Crystal, Space group, System, Functional, Remark, Strain perpendicular to the (0001) plane [%]
VN, "P63/mmc, No. 194", -0.5% equibiaxial strain in (0001), PBEsol, -, 0.237
Ga4In3P7, "R3m, No. 160", -1.5% equibiaxial strain in (0001), PBEsol, -, 0.793
nickeline (NiAs), -, -2.4% equibiaxial strain in (0001), PBE, -, 2.432
low quartz (SiO2), -, -0.5% equibiaxial strain in (0001), PBEsol, -, 0.105
MoTaSe2Te2, "P3m1, No. 156", +2.4% equibiaxial strain in (0001), rev-vdW-DF2, -, -1.088
Mg3Se2Te, P3m1, +1.5% biaxial strain in the (0001) plane, PBEsol, -, -1.598
Cr2Te3, "P-31c, No. 163", +1% equibiaxial strain in (0001), PBEsol, -, -0.923
CdCl2-type NiCl2, -, -1% equibiaxial strain in (0001), r2SCAN+rVV10, -, 0.648
Cu3Se2Te, "P3m1, No. 156", +1% equibiaxial strain in (0001), PBEsol, -, -0.605
SnAgAu2, "P-6m2, No. 187", -0.8% equibiaxial strain in (0001), r2SCAN, -, 1.078
RuCoNiSi6, P3m1, +0.75% biaxial strain in the (0001) plane, PBE, -, -0.678
MoWSe2Te2, "P-6m2, No. 187", -0.75% equibiaxial strain in (0001), PBE+D3(BJ), -, 0.321
VGe2Sb, "R3m, No. 160", +3.6% equibiaxial strain in (0001), PBEsol, -, -2.335
Cu6TeSe5, "P3m1, No. 156", -1% equibiaxial strain in (0001), PBE, -, 0.573
InSc2Y3N6, "P3m1, No. 156", +1% equibiaxial strain in (0001), PBE, -, -0.494
2H-WSe2, "P63/mmc, No. 194", +1% equibiaxial strain in (0001), PBE+D3(BJ), -, -0.378
GaIn3S6, "R3, No. 146", +1.5% equibiaxial strain in (0001), r2SCAN, -, -1.267
ReSnS3Se, "P3m1, No. 156", +1.5% equibiaxial strain in (0001), PBE+D3(BJ), -, -1.000
CrY2CaO6, "R-3, No. 148", -2% equibiaxial strain in (0001), PBEsol, -, 1.152
PbGeCS, "P3m1, No. 156", -1.5% equibiaxial strain in (0001), PBE+D3(BJ), -, 0.604
NiMgO2, "R-3m, No. 166", +2.4% equibiaxial strain in (0001), PBEsol, -, -1.907
Ti3NbC4, "R-3m, No. 166", +1% equibiaxial strain in (0001), LDA, -, -0.625
wurtzite GaN, P63mc, -0.5% biaxial strain in the (0001) plane, PBEsol, -, 0.239
Sb2Se2Te, "R3m, No. 160", +1% equibiaxial strain in (0001), PBE+D3(BJ), -, -1.092
tetradymite-type Sb2SeTe2, -, -0.8% equibiaxial strain in (0001), PBE+D3(BJ), -, 0.894
BiSbSTe2, "R3m, No. 160", -1.2% equibiaxial strain in (0001), PBE+D3(BJ), -, 1.255
wurtzite MgO, -, +2.25% equibiaxial strain in (0001), PBE, -, -5.001
HfWCr2N4, "P3m1, No. 156", -2% equibiaxial strain in (0001), PBEsol, doubtful, 1.055
VHf7, "P-6m2, No. 187", +2% equibiaxial strain in (0001), PBEsol, doubtful, -1.892
MoTiS2Te2, "P-6m2, No. 187", -0.75% equibiaxial strain in (0001), PBE+D3(BJ), -, 0.441
InSbNP, P3m1, +1% biaxial strain in the (0001) plane, PBE+D3(BJ), -, -0.598
TiSiC2, P63mc, +3% biaxial strain in the (0001) plane, PBEsol, -, -1.718